{"formula": "GaN (gallium mononitride)", "case": "lithium–zinc complex (Li_{Ga}–Zn_{Ga}), spin-polarized, total moment 2 μB at charge state +1 and 1 μB at charge state 0", "xc": "r2SCAN", "remark": "the spin is unsure; from an extrapolated curve; such values missed their lab check", "E_rel (q = +1, from the q = 0 geometry) [eV]": 0.68, "HR factor, q = +1, starting at the q = 0 geometry": 16}
{"formula": "dissociation of adsorbed CH3OH to adsorbed CH2OH and H on Rh(211) with 1.7 preadsorbed acetylacetonate ligands per nm²", "case": "1.78 nm² cell, acac: acetylacetonate", "xc": "rev-vdW-DF2", "remark": "this method missed its lab check on clean surfaces' barriers; the barrier may be too high, as the path starts above the reactants' lowest state", "ETS − EIS, with the adsorbed reactant as initial state [eV]": 0.75, "reverse barrier referenced to the products adsorbed separately [eV]": 0.83}
{"formula": "interstitial O near the a-La2O3/a-SiO2 interface", "case": "interface 1, 3.2 Å into a-La2O3, bonds to 4 La + 1 O (q = +2) and to 4 La (q = -2), Fermi energy at the top of the a-La2O3 valence band, relative to O2 molecules", "xc": "r2SCAN", "remark": "one site in one model; includes a wider rearrangement of the stack; the defect moves or rebonds away from this site; not converged with the cell's size; its depth differs with its charge; not checked against measurements", "E^f (q = -2) [eV]": 1.29}
{"formula": "pristine Co(0001)", "case": "C atom (bonded to H, 2 C and Hf; one of 10 alike) of intact adsorbed HfCp2Cl2, 1.19 nm⁻² coverage", "xc": "r²SCAN on r²SCAN+rVV10 geometries", "remark": "the hole is probably overscreened in this small cell; a charge-transfer final state, so the main line may lie higher", "QTAIM charge of C in the presence of the core hole, including the hole's charge [e]": -1.31, "core-hole-induced increase in the adsorbate's Bader electron count (overestimates CT)": 0.81}